Compound & System & Method & Remark & Change in ionisation energy from the bare film (from the bulk band edge, mean of both faces) [eV] \\
\hline
freestanding (001)-oriented tetragonal ZrO2 (P42/nmc) thin film with a thickness of 6 cation layers & indices for (a, b, c) = (3.6, 3.6, 5.2) Å, substitutional NH on O sites, 1 per 26 Å² on each side & HSE06 on r²SCAN+rVV10 geometries & not checked against measurements; the bare film is only metastable; sensitive to the arrangement of H & -0.99 \\
a free-standing (011) film of 8 cation layers cut from polar orthorhombic (Pca21) HfO2 & polar axis c, at -3% biaxial strain, with 1 × (OH⁻ added on the positive face and H⁺ added on the negative face) per 35 Å² cell & HSE06 on r²SCAN+rVV10 geometries & not checked against measurements; the bare film is only metastable; it may have no barrier to the lower form; sensitive to the arrangement of H; only metastable & -0.50 \\